Task: estimate the r²SCAN result for O7Ti6 [R-3].
Answer: mass density 5.09 g cm⁻³, decomposition energy (negative if stable) 118 meV atom⁻¹, cohesion energy 6.52 eV/atom and DOS at the Fermi level 0.50 per eV per atom

Q: What does GGA-PBEsol give for hexagonal InNi2?
A: The mass density is 9.56 g cm⁻³, the decomposition energy (negative if stable) is 99 meV atom⁻¹ and the DOS at the Fermi level is 0.53 per eV per atom.

Task: estimate the r²SCAN result for Ga3LiNi8O16 [C2].
Answer: mass density 5.75 g cm⁻³, cohesion energy 4.75 eV/atom and DOS at the Fermi level 0.13 per eV per atom

Task: estimate the r²SCAN result for O4SiZn2 [I-42d].
Answer: mass density 4.66 g cm⁻³, decomposition energy (negative if stable) 15 meV atom⁻¹ and cohesion energy 4.93 eV/atom
In the lab, O4SiZn2 (willemite, R-3) shows a density of 4 g/cm³ (specific gravity of mineral).